DFT results

| crystal | system | method | remark | result |
|---|---|---|---|---|
| F dopant at the O site of amorphous In-Ga-O with cation ratio In:Ga = 1:2 | in place of an O atom that was bonded to two Ga (1.89, 2.10 Å) and two In (2.21, 2.24 Å) | HISS | a learned potential made the glass; not checked against measurements; one site in one model; includes a lasting rearrangement of the glass | (+/−) level's depth below the conduction band minimum -0.38 eV |
| interstitial hydrogen in amorphous indium gallium zinc oxide (In:Ga:Zn = 5:1:6) | averaged over samples | HSE06 (relaxed in HSE06) | a learned potential made the glass; not checked against measurements; the RPA puts such levels lower in energy; some of its traps are shallow in r2SCAN, and may ionise in a larger cell | defect level +1/-1 below EC (positive = below the CBM), with each charge state at its minimum-energy site -0.64 eV |
| nitrogen substituting for oxygen in amorphous InGaZnO₄ generated with a cooling rate of 3 K/ps | O site originally coordinated by Zn (1.97 Å) and three In (2.10, 2.27 and 2.45 Å) | HSE06 | a learned potential made the glass; not checked against measurements, and a related check on crystals missed; a single hole may be bound too weakly; one site in one model | (+/0) level's depth below the conduction band minimum 0.89 eV; (0/−) level's depth below the conduction band minimum 0.73 eV; (+/0) level relative to the valence band maximum 1.67 eV; (0/−) level relative to the valence band maximum 1.82 eV |
| V_O in a-Ga-Zn-O (Ga:Zn = 5:1) | sample #3, 174 atoms | HISS | a learned potential made the glass; not checked against measurements; corrected for the glass's own relaxation | defect level +2/0 below EC (positive = below the CBM), with each charge state at its minimum-energy site 0.56 eV |
| an interstitial O2 molecule in amorphous In-Ga-Zn oxide (In:Ga:Zn = 1:3:2) | at a site beside a void where it rests at charge 0 as a triplet O2 molecule, with O bonded to no metal, and O bonded to no metal | HSE06 (relaxed in HSE06) | a learned potential made the glass; not checked against measurements, and a related check on crystals missed; one site in one model | (0/2−) level's depth below the conduction band minimum 0.75 eV; (0/−) level's depth below the conduction band minimum 0.74 eV; (−/2−) level's depth below the conduction band minimum 0.75 eV |
| O-site N dopant in amorphous InGaZnO (In/Ga/Zn = 1/1/4) | per-site values, averaged | DD-PBE0 | a learned potential made the glass; not checked against measurements, and a related check on crystals missed; a single hole may be bound too weakly | (+/0) level's depth below the conduction band minimum 1.33 eV; (0/−) level's depth below the conduction band minimum 1.06 eV; (+/0) level relative to the valence band maximum 1.95 eV; (0/−) level relative to the valence band maximum 2.21 eV |
| interstitial O in amorphous In-Ga-Zn oxide (In:Ga:Zn = 2:1:3) | at a site where it rests at charge 0 as a peroxide ion, with O bonded to Zn at 2.14 Å, In at 2.27 Å, In at 2.34 Å, and O bonded to Zn at 2.06 Å, Zn at 2.07 Å, Ga at 2.23 Å | HSE06 (relaxed in HSE06) | a learned potential made the glass; not checked against measurements, and a related check on crystals missed; the RPA puts such levels lower in energy; one site in one model; includes a lasting rearrangement of the glass | (0/2−) level's depth below the conduction band minimum 0.19 eV |
| self-trapped holes (a peroxide at charge +2) in amorphous In-Ga-Zn oxide (In:Ga:Zn = 4:2:3) | on atoms within a few Å of an O site at the top of the valence band, originally bonded to In at 2.10 Å, In at 2.11 Å, In at 2.17 Å, Zn at 2.34 Å | HSE06 | a learned potential made the glass; not checked against measurements, and a related check on crystals missed; one site in one model | (2+/0) level's depth below the conduction band minimum 1.53 eV; (2+/0) level relative to the valence band maximum 0.83 eV |
| O vacancy occupied by two H in amorphous In-Zn oxide with In:Zn = 5:1 | per-site values, averaged | HSE06 | a learned potential made the glass; not checked against measurements; the RPA puts such levels lower in energy | (2+/0) level's depth below the conduction band minimum -1.22 eV; energy of the conduction band minimum relative to the (+2/0) transition level, after any downhill hop at each charge -1.09 eV |
| O-site Cl dopant in amorphous InGaZnO (In/Ga/Zn = 1/3/6) | oxygen position formerly bound to gallium (1.83 Å), zinc (2.04 Å) and indium (2.13 Å) | HSE06 | a learned potential made the glass; not checked against measurements; one site in one model | (+/−) level's depth below the conduction band minimum -0.52 eV |
| N on O's site in amorphous In-Ga-Zn oxide (In:Ga:Zn = 2:3:1) | at an O site originally bonded to Ga at 1.87 Å, Ga at 2.04 Å, In at 2.26 Å, In at 2.41 Å | HISS | a learned potential made the glass; not checked against measurements, and a related check on crystals missed; one site in one model; may include the glass's own relaxation | (+/−) level's depth below the conduction band minimum 1.72 eV; (+/−) level relative to the valence band maximum 1.90 eV |
| O adatom on free-standing monolayer h-BN | - | rev-vdW-DF2 | the conduction band edge is a weakly bound state; such values missed their lab check | (+/0) level's depth below the conduction band minimum 6.19 eV; (0/−) level's depth below the conduction band minimum 1.87 eV; (−/2−) level's depth below the conduction band minimum -0.87 eV |